triclinic C₈H₈Ag₂N₆O₁₁Zn (space group No. 2) / r²SCAN+rVV10 / conduction-band effective mass: 17.00 mₑ
BiSb7Te12 (space group C2/m) / r²SCAN+rVV10 / conduction-band effective mass: 0.17 mₑ
RbLuGeSe3 (space group P21/m) / r²SCAN+rVV10 / conduction-band effective mass: 0.41 mₑ
CsNaPo (space group P4/nmm) / r²SCAN+rVV10 / conduction-band effective mass: 0.21 mₑ
orthorhombic MgAl₄S₇ (space group No. 31) / r²SCAN / conduction-band effective mass: 0.40 mₑ
rhombohedral SrLaSbTe (space group No. 160) / r²SCAN+rVV10 / conduction-band effective mass: 0.33 mₑ
orthorhombic InSbTe₃ (space group No. 62) / r²SCAN+rVV10 / conduction-band effective mass: 0.37 mₑ
Rb4PtSi2O7 (space group P-1) / r²SCAN / conduction-band effective mass: 2.90 mₑ
ZrH2S (space group R3m) / r²SCAN / conduction-band effective mass: 0.54 mₑ
monoclinic CsNaAgH₃ (space group No. 11) / r²SCAN / conduction-band effective mass: 0.59 mₑ
orthorhombic Sc₃AsO₇ (space group No. 20) / r²SCAN / conduction-band effective mass: 1.60 mₑ
monoclinic Cu₂PdF₆ (space group No. 15) / r²SCAN / conduction-band effective mass: 5.50 mₑ
triclinic Rb₂InTiI₆ (space group No. 2) / r²SCAN+U+rVV10 / conduction-band effective mass: 3.00 mₑ
monoclinic K₃DySc₂Te₆ (space group No. 12) / r²SCAN+rVV10 / conduction-band effective mass: 0.65 mₑ
monoclinic RbHgMnBr₅ (space group No. 15) / r²SCAN+U+rVV10 / conduction-band effective mass: 0.62 mₑ
monoclinic Bi₆ZnO₈(SO₄)₂ (space group No. 5) / r²SCAN / conduction-band effective mass: 0.66 mₑ